Al₃Ga₅Sb₂As₆ (space group Amm2) was studied in TM (remark: doubtful: it includes the strain energy of another functional's geometry), where its mixing enthalpy with respect to Amm2 Ga₅Al₃Sb₈ and Amm2 Ga₅Al₃As₈ equals 14.76 meV/atom.